Simulation summary

rev-vdW-DF2 run on CO2 adsorbed on Ir(211) precovered with 9.1 O per nm², 1.09 nm² cell (remark: this method missed its lab check on clean surfaces; the layer has a lower arrangement that the search missed; the search may have missed a lower arrangement of the layer) finished: binding energy to the surface (negative if bound) = -0.26 eV
RPBE-D3//r2SCAN+rVV10 run on CoCp2 adsorbed on chlorinated rutile TiO2(110), with 2.6 terminal Cl and 2.6 bridging Cl per nm², molecular adsorption, coverage 0.87 nm⁻² (remark: not checked against measurements; a self-trapped state could be lower; the gap nearly closes, so it's sensitive to the cell and method; depends on the slab's thickness) finished: ΔE_ads (negative means binding) = -2.17 eV
rev-vdW-DF2 run on ethanol on the clean Ru(10-10) surface, molecular adsorption, coverage 1.09 nm⁻² (remark: the same calculation in r2SCAN+rVV10 missed its lab check) finished: ΔE_ads (negative means binding) = -1.02 eV
r2SCAN+rVV10//rev-vdW-DF2 run on Si2H6 on PF3-precovered (4.0 nm⁻²) Si-terminated tetragonal MoSi2(112), supercell area of 1.24 nm² (remark: the same calculation in rev-vdW-DF2 missed its lab check on clean surfaces; the surface itself rearranges; the layer rearranges into a lower form than its reference; an adsorbed state may be short-lived; the layer has a lower arrangement that the search missed; the search may have missed a lower arrangement of the layer) finished: binding energy to the surface (negative if bound) = -0.53 eV, ΔΔE_ads vs. clean surface (positive = weaker binding) = -0.15 eV
ωB97M-V//r2SCAN+rVV10 run on ZnEt2 adsorbed on diamond(111), with one H on each top C atom, coverage 1.14 per nm², intact (remark: not checked against measurements) finished: ΔE_ads (negative means binding) = -0.56 eV
optB88-vdW//rev-vdW-DF2 run on MoI4 adsorbed on Si-terminated Mo3Si(110) precovered with 7.4 Cl per nm², 1.35 nm² cell (remark: the same calculation in rev-vdW-DF2 missed its lab check on clean surfaces; the layer rearranges into a higher form than its reference, and a lower one may exist) finished: binding energy to the surface (negative if bound) = -1.23 eV
r2SCAN+rVV10//rev-vdW-DF2 run on C2H2 on the Al-terminated (110) surface of D0₂₃ ZrAl3 (remark: the same calculation in rev-vdW-DF2 missed its lab check) finished: binding energy to the surface (negative if bound) = -2.78 eV, ΔE_form (ref. CH4(g) and H2(g)) = 2.13 eV
rev-vdW-DF2//r2SCAN+rVV10 run on diethylzinc (DEZ) adsorbed on the bare GaP(110) surface, molecular adsorption, coverage 0.80 nm⁻² (remark: the same calculation in r2SCAN+rVV10 missed its lab check; at best metastable, as a reacted form is lower in r2SCAN+rVV10) finished: ΔE_ads (negative means binding) = -0.78 eV
optB88-vdW//rev-vdW-DF2 run on N2H4 on Mo(110) with 5.3 preadsorbed I atoms per nm², supercell area of 1.12 nm² (remark: the same calculation in rev-vdW-DF2 missed its lab check on clean surfaces) finished: binding energy to the surface (negative if bound) = -1.31 eV, ΔΔE_ads vs. clean surface (positive = weaker binding) = 0.40 eV
rev-vdW-DF2 run on Al(CH3)2F(ads) on NiAl(100) with Al termination (remark: this method missed its lab check; some starts fell apart, so it may be short-lived) finished: binding energy to the surface (negative if bound) = -1.81 eV, formation energy relative to Al(s), CH4(g), HF(g) and H2(g) = -1.90 eV
HSE06-D3//r2SCAN+rVV10 run on Hf(NEtMe)4 adsorbed on fluorinated bixbyite Y2O3(111), with 3.1 bridging F per nm², molecular adsorption, coverage 0.52 nm⁻² (remark: not checked against measurements) finished: ΔE_ads (negative means binding) = -2.45 eV
rev-vdW-DF2//r2SCAN+rVV10 run on SiHCl3(ads) on bare β-phase Si3N4(0001), molecular adsorption, coverage 0.67 nm⁻² (remark: not checked against measurements; the surface is metastable, as it has a lower form; at best metastable, as a reacted form is lower in r2SCAN+rVV10) finished: ΔE_ads (negative means binding) = -2.92 eV
RPBE//rev-vdW-DF2 run on Co(acac)2 adsorbed on Si-terminated CoSi2(111) precovered with 4.0 CH3 per nm², 1.49 nm² cell, acac: acetylacetonate (remark: the same calculation in rev-vdW-DF2 missed its lab check on clean surfaces; the surface itself rearranges) finished: binding energy to the surface (negative if bound) = 1.58 eV
RPBE-D3//r2SCAN+rVV10 run on acetylacetone (enol) adsorbed on α-cristobalite SiO2(101) with 4.9 OCH3 per nm², coverage 0.61 per nm², intact (remark: not checked against measurements; distant slab atoms move, so it may depend on the cell's size) finished: ΔE_ads (negative means binding) = -0.47 eV
rev-vdW-DF2 run on Ta(CH3)3Cl2 adsorbed on Si-terminated TaSi2(10-12) precovered with 7.9 Cl per nm², 1.53 nm² cell (remark: this method missed its lab check on clean surfaces; the surface itself rearranges; the layer rearranges into a lower form than its reference; may include a further rebuilding of the surface) finished: binding energy to the surface (negative if bound) = -0.42 eV
optB88-vdW//rev-vdW-DF2 run on SiH3Cl on Si-precovered (14.4 Si/nm²) Ru/Si-terminated CsCl-type RuSi(110), supercell area of 0.97 nm² (remark: the same calculation in rev-vdW-DF2 missed its lab check on clean surfaces) finished: binding energy to the surface (negative if bound) = -0.39 eV
RPBE-D3//r2SCAN+rVV10 run on CH4 on an amorphous Ta2O5 film surface with [OH] = 4.7 nm⁻², molecular adsorption, coverage 0.79 nm⁻² (remark: not checked against measurements; one small patch, and a learned potential made the glass; the surface is metastable, as it has a lower form) finished: ΔE_ads (negative means binding) = -0.29 eV
ωB97M-V//r2SCAN+rVV10 run on N2O adsorbed on the clean m-HfO2(001) surface, molecular adsorption, coverage 0.95 nm⁻² (remark: the surface is metastable, as it has a lower form) finished: ΔE_ads (negative means binding) = -0.85 eV
optB88-vdW//rev-vdW-DF2 run on Ti(CH3)Cl3 on Si-terminated C54 TiSi2(111) with 17.6 preadsorbed H atoms per nm², supercell area of 1.36 nm² (remark: the same calculation in rev-vdW-DF2 missed its lab check on clean surfaces; the surface itself rearranges; the layer rearranges into a higher form than its reference, and a lower one may exist; it may split as it lands; the layer has a lower arrangement that the search missed; the search may have missed a lower arrangement of the layer; may include a further rebuilding of the surface) finished: binding energy to the surface (negative if bound) = -0.62 eV
r2SCAN+rVV10 run on BCl3 adsorbed on Ge(100)-(2×1), with one SH and one H on each dimer, and every SH on the same side of the row, coverage 0.78 per nm², intact (remark: not checked against measurements) finished: ΔE_ads (negative means binding) = -0.62 eV
r2SCAN+rVV10//rev-vdW-DF2 run on Si2H6 coadsorbed with a pre-existing Cp adlayer (1.9 per nm²) on Co/Si-terminated CoSi(100), supercell area of 1.56 nm² (remark: the same calculation in rev-vdW-DF2 missed its lab check on clean surfaces; it may split as it lands; the slab's lower magnetic state isn't used) finished: binding energy to the surface (negative if bound) = -2.70 eV
rev-vdW-DF2 run on RuCp2 adsorbed on bare Ag(111), molecular adsorption, coverage 0.87 nm⁻² (remark: the same calculation in r2SCAN+rVV10 missed its lab check) finished: ΔE_ads (negative means binding) = -0.53 eV
rev-vdW-DF2 run on CO adsorbed on bare Nb(110), coverage 0.81 per nm², intact (remark: the same calculation in r2SCAN+rVV10 missed its lab check) finished: ΔE_ads (negative means binding) = -2.67 eV
rev-vdW-DF2 run on (CH3)3CNH2 adsorbate on the Rh(111) slab with a pre-existing adlayer of 1.9 Cp rings/nm², supercell area of 1.57 nm² (remark: this method missed its lab check on clean surfaces) finished: binding energy to the surface (negative if bound) = -1.25 eV
optB88-vdW//rev-vdW-DF2 run on HCl adsorbed on Si-terminated PtSi(011) (axes b < a < c) precovered with 10.1 F per nm², 1.58 nm² cell (remark: the same calculation in rev-vdW-DF2 missed its lab check on clean surfaces; the surface itself rearranges; the layer rearranges into a lower form than its reference; an adsorbed state may be short-lived; the layer has a lower arrangement that the search missed; may include a further rebuilding of the surface) finished: binding energy to the surface (negative if bound) = -0.18 eV, ΔΔE_ads vs. clean surface (positive = weaker binding) = 0.10 eV
r2SCAN+rVV10 run on SiMe3Cl adsorbed on AlN(10-10), with one OH on each top Al and one H on each top N, molecular adsorption, coverage 1.08 nm⁻² (remark: not checked against measurements; the surface is metastable, as it has a lower form) finished: ΔE_ads (negative means binding) = -0.48 eV
optB88-vdW//rev-vdW-DF2 run on HCl on the Ni-terminated (100) surface of δ-Ni2Si (axes b < a < c) bearing 2.9 PF3 species per nm², supercell area of 1.05 nm² (remark: the same calculation in rev-vdW-DF2 missed its lab check on clean surfaces) finished: binding energy to the surface (negative if bound) = -0.54 eV
HSE06-D3//r2SCAN+rVV10 run on acetylacetone (enol) adsorbed on hydroxylated tetragonal SrTiO3(001), SrO-ended, with 3.3 OH that bridge two Sr and 3.3 lattice OH per nm², molecular adsorption, coverage 0.83 nm⁻² (remark: not checked against measurements; the real surface's reconstruction is left out; the surface is metastable, as it has a lower form; at best metastable, as a reacted form is lower in r2SCAN+rVV10; a bond of the surface opens) finished: ΔE_ads (negative means binding) = -1.50 eV
optB88-vdW//rev-vdW-DF2 run on Ni(dmap)2 adsorbed on Ni/Si-terminated NiSi(111) precovered with 1.3 dmap per nm², 1.54 nm² cell, dmap: 1-dimethylamino-2-propoxide (remark: the same calculation in rev-vdW-DF2 missed its lab check on clean surfaces) finished: binding energy to the surface (negative if bound) = -4.67 eV
rev-vdW-DF2 run on Sc(acac)3 adsorbed on Al/Sc-terminated Al3Sc(111) precovered with 4.9 CH3 per nm², 2.03 nm² cell, acac: acetylacetonate (remark: this method missed its lab check on clean surfaces) finished: binding energy to the surface (negative if bound) = -1.45 eV
rev-vdW-DF2 run on H2 adsorbed on Al-terminated θ-CuAl2(001) precovered with 6.8 I per nm², 1.46 nm² cell (remark: this method missed its lab check on clean surfaces) finished: binding energy to the surface (negative if bound) = -0.06 eV, ΔΔE_ads vs. clean surface (positive = weaker binding) = 0.00 eV
RPBE-D3//r2SCAN+rVV10 run on CF4 adsorbed on monolayer WS2 (freestanding), molecular adsorption, coverage 0.72 nm⁻² (remark: not checked against measurements) finished: ΔE_ads (negative means binding) = -0.13 eV